a single Ru adatom on Ag(100) by r2SCAN+rVV10 → closest Ag separation at the energetically most favourable adsorption site 2.66 Å, h_ad at the global-minimum site (zero at the clean surface's outermost atom) 1.56 Å, Bader charge at the most stable site 0.11 e, adatom local spin magnetic moment, magnitude, by Hirshfeld analysis at the energetically most favourable site 2.54 μB